Simulation summary

perovskite cell of 8 BaTiO3 units with co-substitution of 6 Ba by Sr and 6 Ti by Zr, single SQS cell, no applied stress, Cc space group by r2SCAN+rVV10 (remark: not checked against measurements) -> mean titanium–ligand distance 1.949 Å, shortest bond distance involving titanium 1.833 Å, effective number of neighbours coordinating titanium 5.3, maximum deviation of titanium from its ideal crystallographic position 0.17 Å, maximum deviation of oxygen from its ideal crystallographic position 0.51 Å
perovskite CaTiO3 with 1 Bi and 1 K for Ca per 8 formula units, minimum-energy arrangement among those tried, cell and ions relaxed to zero stress, Pmm2 by r2SCAN+rVV10 (remark: not checked against measurements; functionals give different space groups) -> mean titanium–ligand distance 1.932 Å, shortest bond distance involving titanium 1.796 Å, effective number of neighbours coordinating titanium 5.4, maximum deviation of titanium from its ideal crystallographic position 0.21 Å, maximum deviation of oxygen from its ideal crystallographic position 0.49 Å
wurtzite-structure GaN containing 8.33 at.% zinc and 8.33 at.% titanium relative to total cations, (0001) thin film under -2% biaxial strain, one quasirandom Ga40Zn4Ti4N48 supercell by r2SCAN+rVV10 -> mean Ti bond length 1.912 Å
Ta/Li co-substituted anatase TiO2 with 3 Ta and 1 Li on the Ti sublattice per 16 f.u., minimum-energy arrangement among those tried, cell and ions relaxed to zero stress, Pmm2 by r2SCAN+rVV10 (remark: not checked against measurements) -> mean titanium–ligand distance 1.947 Å, effective number of neighbours coordinating titanium 5.9, mean tantalum–ligand distance 1.961 Å, effective number of neighbours coordinating tantalum 5.8, mean lithium–ligand distance 2.037 Å, effective number of neighbours coordinating lithium 5.6
superlattice of alternating (100) layers of anatase TiO2 and ZrO2, fully relaxed P2/c cell, repeat of 2 + 2 cation layers by r2SCAN+rVV10 (remark: not checked against measurements) -> mean titanium–ligand distance 1.963 Å, shortest bond distance involving titanium 1.871 Å, effective number of neighbours coordinating titanium 5.5, maximum deviation of titanium from its ideal crystallographic position 0.10 Å, mean zirconium–ligand distance 2.065 Å, shortest bond distance involving zirconium 2.026 Å
(B, H) co-doped anatase TiO2 (1 B_Ti + 1 H_i in 16 f.u.), relaxed to zero stress, lowest-energy configuration sampled, SG P1 by r2SCAN+rVV10 (remark: not checked against measurements) -> mean titanium–ligand distance 1.942 Å, effective number of neighbours coordinating titanium 5.9, mean boron–ligand distance 1.377 Å, effective number of neighbours coordinating boron 3, mean hydrogen–ligand distance 0.996 Å, effective number of neighbours coordinating hydrogen 1